First-principles data

* amorphous SiO2 with 4.1 OH per nm², reaction [C8H18O3P]* + Ru(tmm)(CO)3 → [C8H18O3P]Ru(tmm)(CO)2* + CO (Ru(tmm)(CO)3 = tricarbonyl(trimethylenemethane)ruthenium) at a full inhibitor layer of octylphosphonic acid (bound by OctPO3H2 + OH* → PC8H18O3* + H2O; 4.1 per nm²), less one molecule per cell,, 1.45 nm² cell: r2SCAN+rVV10 (remark: not checked against measurements; one patch of a glass that a learned potential made; the reference layer relaxed to a lower form; the slab has a lower form) reaction energy (from the separated reactants to the adsorbed products) 1.63 eV
* amorphous HfO<sub>2</sub> surface with an OH density of 6.7 nm⁻², reaction [C6H6N]* + LaCp3 → C5H5* + [C6H6N]La(C5H5)2 (LaCp3 = tris(cyclopentadienyl)lanthanum) at a full inhibitor layer of aniline (bound by aniline + OH* → C6H6N* + H2O; 4.2 per nm²), 1.19 nm² supercell: rev-vdW-DF2//r2SCAN+rVV10 (remark: not checked against measurements; from a constrained structure, not a true saddle; one patch of a glass that a learned potential made; the constraint may raise the top) transition-state energy (relative to the separated reactants) 1.53 eV, activation barrier (from the adsorbed state) 2.29 eV
* pristine Ru(0001), bis(cyclopentadienyl)dimethylhafnium adsorbed on a full inhibitor layer of butanal (bound by butanal → C4H7O* + ½ H2; 3.8 per nm²), less one molecule per cell,, 1.57 nm² supercell: r2SCAN+rVV10 (remark: the inhibitors move aside, over an unknown barrier) shortest distance from the molecule's H to the surface's Ru 2.23 Å, height of the precursor's Hf above the undisturbed layer's top heavy atom 0.5 Å, net Bader charge of the adsorbed molecule 0.09 e
* pristine W(110), reaction Hf(NMe2)4 → Hf(NMe2)3* + NMe2* (Hf(NMe2)4 = tetrakis(dimethylamido)hafnium) at a full inhibitor layer of 1-octanethiol (bound by OctSH → C8H17S* + ½ H2; 6.1 per nm²), less one molecule per cell,, A = 1.48 nm², P = 10 Pa: transition-state theory on rev-vdW-DF2//r2SCAN+rVV10 (remark: not checked against measurements; from a constrained structure, not a true saddle; the inhibitors move aside, over an unknown barrier; with estimated vibrations) log10 of the rate constant of the reaction from the adsorbed state in s⁻¹ (250 °C) -62.1
* clean TiN (100) facet, bis(ethylcyclopentadienyl)ruthenium adsorbed on a full inhibitor layer of acetone (bound by acetone → C3H5O* + ½ H2; 3.4 per nm²), less one molecule per cell,, A = 1.78 nm², P = 10 Pa: transition-state theory on rev-vdW-DF2//r2SCAN+rVV10 (remark: not checked against measurements; with estimated vibrations) log10 of the equilibrium fractional coverage by the intact molecule, ignoring reactions (250 °C) -5.7
* pristine Cu(111), reaction HfCp(OMe)3 → Hf(C5H5)(OMe)2* + OMe* (HfCp(OMe)3 = (cyclopentadienyl)trimethoxohafnium) at a full inhibitor layer of acetylacetone (enol) (bound by Hacac → C5H7O2* + ½ H2; 2.7 per nm²), less one molecule per cell,, 1.48 nm² supercell: rev-vdW-DF2//r2SCAN+rVV10 (remark: not checked against measurements; a lower path may exist; the inhibitors move aside, over an unknown barrier) transition-state energy (relative to the separated reactants) 0.24 eV, activation barrier (from the adsorbed state) 0.69 eV, shift of the transition-state energy by the inhibitor (inhibited less uninhibited surface, each at its best site) 0.41 eV